First-principles data

formula; case; method; remark; new ruthenium–bromine bond length in the product [Å]
clean RuO2(110); "etch step *Ru + *OH + HBr(g) → *Ru-Br + H2O(g) (HBr turning OH into H2O; once the site has reacted with 1 HBr), lateral cell area of 1.18 nm²"; r2SCAN+rVV10; r2SCAN+rVV10's magnetism here may be an artefact; 2.43